We ran r²SCAN, harmonic on Cs<sub>2</sub>W<sub>3</sub>O<sub>9</sub>(TeO<sub>3</sub>) (space group P6<sub>3</sub>, no. 173) (element: Te) and found that its RMS displacement of Te along one axis at 298 K (r2SCAN) is 0.093 Å.